Simulation summary

Task: estimate the AM05 result for Mn substituting for Ru in RuAl2 in Fddd (25% Mn) (remark: doubtful: the moment doesn't fit the electron count, so bands are partly filled on this k-mesh).
Answer: net spin magnetization integrated over the cell 0.825 μ_B and highest spin moment of any atom 0.879 μ_B

Task: estimate the r2SCAN result for C substituting for O in ilmenite CdSnO3 in R-3 (1 in 24).
Answer: net spin magnetization integrated over the cell 2 μ_B